Simulation summary

* O vacancy with added H near the amorphous HfO₂/amorphous SiO₂ interface, 0.3 angstroms inside the HfO₂ (amorphous) from interface 1: HISS (remark: one site in one model; a metastable level in HSE06; the same calculation in HSE06 missed its lab check) transition level above valence band of amorphous HfO2 (+1/0) 5.34 eV
* near-interfacial V_O in an amorphous HfO₂/Al₂O₃ bilayer, both layers amorphous, mixed Al/Hf coordination (1 Al, 2 Hf), 0.3 Å inside a-Al₂O₃ from interface 2: HSE06 hybrid DFT (remark: one site in one model; one charge is only metastable; the glass itself may hold the carrier; the defect moves or rebonds away from this site; not converged with the cell's size; a lower structure may be missing; this method missed its lab check) transition level above valence band of amorphous HfO2 (+2/+1) 6.23 eV, transition level below conduction band of amorphous HfO2 (+2/+1) -0.68 eV, transition level above valence band of amorphous Al2O3 (+2/+1) 6.00 eV, transition level below conduction band of amorphous Al2O3 (+2/+1) -0.56 eV